DFT results

amorphous multicomponent oxide with In, Ga and Zn cations in a mole ratio of 2:1:2, O atom (bonded to 2 In and 1 Ga; 3.51 Å from the defect) at interstitial H (charge +1; as a hydroxyl; nearest metals Ga at 2.3 Å, Ga at 2.5 Å, Zn at 2.7 Å, Ga at 3.3 Å and In at 3.3 Å) by DFT (r2SCAN) (remark: not checked against measurements; a learned potential made the glass; includes a lasting rearrangement of the glass; without the cell's charged background, about 0.2 eV higher per unit of positive charge; with the core hole its sign may differ) -> initial-state oxygen 1s core-electron binding energy minus its mean value in the film without defects 0.03 eV, initial-state O 1s core-level binding energy shift relative to the same atom in the defect-free structure 0.10 eV
amorphous multicomponent oxide with In, Ga and Zn cations in a mole ratio of 3:1:2, In atom (bonded to 6 O; 3.81 Å from the defect) at interstitial H (charge -1; as a hydroxyl; nearest metals In at 2.6 Å, In at 2.6 Å, Ga at 2.7 Å, Zn at 2.8 Å and In at 3.1 Å) by LAK on r2SCAN geometries (remark: such values missed their lab check, which had only other elements; a learned potential made the glass; it may ionize in a larger cell; metals trap two of the electrons, and in HSE06 such forms are almost never as stable as charge +1) -> ¹¹⁵In quadrupolar coupling constant C_Q 269 MHz
monoclinic HfO$_{2}$, Au in an interstitial position (Au$_\text{i}$), charge +2, spin 1/2, about Ci symmetry, nucleus: Hf with 7 O at 2.02 to 2.26 Å and 1 Au at 2.61 Å, 2.61 Å from the atom with the most spin, mean of 2 alike by DD-PBE0 on HSE06 geometries (remark: this charge is never the stable one) -> N↑ − N↓ in the atom's Voronoi cell -0.008 electrons
HCl on 1 ML H-capped 4H-SiC(000$\bar{1}$) (one H atop each top C), not dissociated, surface concentration 1.02E14 cm-2 by r2SCAN+rVV10 (remark: not checked against measurements) -> binding energy to the surface (negative if bound) -0.17 eV